Simulation summary

CoIrSi2 [Pmn21]
functional: PET-OMat-S (machine-learned potential)
formation energy from the elements: -0.6 eV atom⁻¹